Computed values

Compound; Space group; System; Theory; Remark; Magnetization M [μ_B/atom]; lab value
MnCoSb2As2; Pm; at 8 GPa; LDA; -; 0.11; -
B2 AlFe; -; biaxially strained by -1.2% in the (001) plane; PBE; -; 0.35; -
Y5V2O12; C2/m; -; PBE+U; -; 0.05; -
MnCdS2; P3m1; -; r2SCAN+rVV10; not the ground state; 1.25; -
VTlCaO4; P212121; -; PBE+U; -; 0.00; -
CoCuLa4O8; Cmmm; -; r2SCAN; -; 0.23; -
WReTe4; P-6m2; -; rev-vdW-DF2; -; 0.06; -
Ni3Cu; Cmmm; -; BLYP; -; 0.38; -
VSe2; -; two-dimensional (2D) nanosheet; PBE; doubtful; 0.25; -
hcp Tb; P63/mmc; -; PBEsol; -; 5.95; saturation moment per atom 9.34 μB (hcp, 0 K)
Sn3MnRbO8; Cm; -; PBE+U; -; 0.31; -
MnNbB4; Pmmm; +1.5% uniaxial deformation along [010]; PBEsol; -; 0.00; -
RuCo5; P-3m1; -; PBE; -; 1.32; -
Al6HgCuGd2; P4mm; -; PBE+U; -; 0.00; -
Ni5CoFe2; P4/mmm; -; r2SCAN+rVV10; -; 1.39; -
fluorite PrO2; Fm-3m; under 4 GPa pressure; r2SCAN; -; 0.33; -
Ba2FeTaO6; P4/mmm; -3% biaxial strain in the (001) plane; PBE; not the ground state; 0.39; -
Pt2EuSe3; P41212; -; PBE+U; -; 1.17; -
Ni2MnGa; Fm-3m; +1% biaxial strain in the (001) plane; PBEsol; -; 0.99; unstrained Ni2MnGa (Fm-3m): saturation moment per atom 1.05 μB
CrTlK2F6; Fm-3m; -; PBE; -; 0.30; -
CrN; P63/mmc; in the unit cell of WN; PBEsol; -; 0.24; -
Fe3Mn; P2/m; -; PBEsol; -; 1.75; -
CoRu6Mo3; P3m1; -; r2SCAN; -; 0.18; -
RuTiBa2O6; Pmm2; -; PBEsol; -; 0.03; -
Fe2SeTe; -; two-dimensional (2D) nanosheet; RPBE; -; 0.92; -
CoMn2; Fmmm; -; r2SCAN; -; 1.69; -
FeCsSe2; Immm; collinear AFM, moments changing sign from one (001) plane to the next; PBE; -; 0.00; -
MnI2; C2/m; +3.6% uniaxial deformation along [010]; PBEsol; -; 0.00; -
Rb2MnFeF8; P21/c; -; PBE+U; -; 0.08; -
CoCu3; R-3m; -4.5% biaxial strain in the (11-20) plane; PBEsol; -; 0.34; -
Co7Pd3; P3m1; -; PBEsol; -; 1.35; -
MnS2; Pnnm; +0.75% uniaxial deformation along [100]; r2SCAN; -; 0.00; -